DFT results

Q: What does HISS give for Na2SiMoN4 (I-4) (+1.5% biaxial strain in the (001) plane) (remark: doubtful)?
A: The directionally averaged hole effective mass (harmonic mean) is 2.029 mₑ.

Q: What does r2SCAN give for CsMnVF<sub>6</sub> (#163)?
A: The ΔH<sub>f</sub> is -3.11 eV/atom.